La5IrSe4 (I4/mmm) by r²SCAN -> volume per atom 28 Å^3/atom